Randomly distributed substitutional Ga on Al sites in Al₂Cu (space group I4/mcm) (c = 24.8/100 per lattice site, or 37% relative to Al sites only) was studied in GGA-PBEsol, where its typical distance from Ga to the nearest Ga equals 2.87 Å, its typical distance from Ga to the nearest Cu equals 2.56 Å, its typical distance from Ga to the nearest Al equals 2.69 Å, its typical distance from Cu to the nearest Cu equals 2.42 Å, its typical distance from Cu to the nearest Al equals 2.54 Å and its typical distance from Al to the nearest Al equals 2.73 Å.